Simulation summary

CsPt2Se3 (space group R-3m, #166); r2SCAN+rVV10; electron effective mass m*: 0.42 mₑ
SmCoB5O10 (space group P21/c, #14); r2SCAN+U; local magnetic moment on Co excluding 4f moments: 2.63 Bohr magnetons
MnNbVO6 (space group P21/m, #11); r2SCAN+U; cell volume per atom: 12.0 Å^3/atom
Ta4FeP (space group P4/mcc); r2SCAN meta-GGA; mean atoms-in-molecules (AIM) charge on Ta: 0.67 e; mean atoms-in-molecules (AIM) charge on Fe: -1.22 e; mean atoms-in-molecules (AIM) charge on P: -1.47 e
Nb4Ga2C (space group Fd-3m, #227); r2SCAN meta-GGA; G: 111 GPa; modulus of elasticity in tension: 281 GPa; Poisson's ratio (μ): 0.27; volumetric mass density: 8.18 g/cm3; B: 205 GPa; universal anisotropy index A^U: 0.11
Na2BaCrO4 (space group I-42m, #121); r2SCAN+U; formation energy relative to the convex hull: 19 meV per atom; volumetric mass density: 4.20 g/cm3
BaSbBr (space group P21/m, #11); r2SCAN+rVV10; intensity reflection coefficient at 450 nm: 32 %; intensity reflection coefficient at 550 nm: 43 %; intensity reflection coefficient at 633 nm: 47 %; intensity reflection coefficient at 650 nm: 46 %
Ba5Ga5As (space group P-6m2, #187); r2SCAN meta-GGA; zz component of the As electric-field-gradient tensor in its principal axis system: -3.04 ×10²¹ V/m²; arsenic electric field gradient (EFG) asymmetry parameter: 0.00; absolute value of eQV_zz/h at the arsenic nucleus: 22.9 MHz; highest-frequency As NQR line: 11.4 MHz